First-principles data

PBEsol + SOC predicts that Ti2MnPt in P4/mmm has an electrical resistivity at 300 K of 37.0 micro-ohm cm. r²SCAN + SOC gives holes in CuMg2AlSe4 in I-42m a S (600 K, doping 1e+18 cm⁻³) of 818 μV/K, a S (600 K, doping 1e+19 cm⁻³) of 620 μV/K, a S (600 K, doping 1e+20 cm⁻³) of 423 μV/K and a S (600 K, doping 1e+21 cm⁻³) of 235 μV/K.